When ordered CaS0.5Se0.5 (P-4m2, no. 115) is calculated with DD-RSH-CAM, the calculated electronic band gap is 4.92 eV.

We ran r²SCAN+rVV10 on Cr2Co (Fd-3m) (-1% biaxial strain in the (111) plane) (remark: doubtful: the average over energy may be far from the value at the Fermi level itself, and can even change the other way) and found that its DOS within ~0.2 eV of E_F is 0.911 states/eV per atom.